Compound	Case	Theory	r_min(H–Cu) measured from the solute [Å]	Bader charge of the hydrogen solute [e]	Site volume of the H solute from Voronoi tessellation [Å³]
H at the Σ11 (113)[1-10] symmetric tilt grain boundary in fcc Cu	most stable site, one solute atom per 0.85 nm²	DFT (r2SCAN)	1.78	-0.28	7.0